Crystal & Space group & System & Theory & Remark & Result \\
\hline
α-cristobalite SiO2(101) with 4.9 single silanols per nm² & - & C atom (in C6H6N; bonded to H and 2 C; one of 5 alike) of the adsorbed product of the step OH* + aniline → NHPh* + H2O, coverage 0.61 per nm² & PBEsol ΔSCF on r2SCAN+rVV10 geometries & not checked against measurements; the product may have lower forms & core-level C 1s binding-energy shift (relative to C bonded to H and 2 C in gaseous aniline, 1.39 and 1.40 Å from its heavy neighbours) 0.00 eV \\
CoSi & P213 & (201) surface, outer planes as cut: Si/Si/Si/Co at depths of 0.0/0.4/0.6/0.8 Å & RPBE//rev-vdW-DF2 & not checked against measurements & surface energy (at mid-range chemical potentials) 1.8 J/m² \\
gas-phase dissociation EtNH2 → C2H5 + NH2 & - & parent molecule: ethylamine & ωB97M-V//ωB97X-D3(BJ) & not checked against measurements & bond dissociation energy at 0 K 3.59 eV \\
CoSi2 & Fm-3m & free-standing 3.07 nm thick (111) film, 30 atomic layers, both faces Si-terminated and cut 0.77 Å above the next Co layer, with 8.2 H atoms/nm² adsorbed in an ordered layer on the top face, 300 K, current along [10-1] & PBEsol on rescaled r2SCAN geometries & not checked against measurements & ballistic conductance per width 27.8 G₀/nm; ballistic conductance per cross-sectional area 0.701 ×10¹⁵ S/m²; ratio to the bulk's ballistic conductance per area 0.873; ratio to the bulk's conductivity (at the same constant relaxation time) 0.715; ratio to the clean film's ballistic conductance (along the same crystal direction) 0.927 \\